{"compound": "InNZr2 MAX phase", "system": "element: N", "method": "r2SCAN, initial state alone", "average N 1s binding energy in the initial-state approximation [eV]": 397.57, "largest initial-state N 1s core-level shift between any two sites [eV]": 0.00}
{"compound": "GeN3Sc4", "space_group": "P63/mmc", "system": "element: N", "method": "r2SCAN, initial state alone", "average N 1s binding energy in the initial-state approximation [eV]": 396.14, "largest initial-state N 1s core-level shift between any two sites [eV]": 0.19}
{"compound": "antiperovskite Mn3InN", "space_group": "Pm-3m", "system": "element: N", "method": "r2SCAN, initial state alone", "average N 1s binding energy in the initial-state approximation [eV]": 397.57, "largest initial-state N 1s core-level shift between any two sites [eV]": 0.00}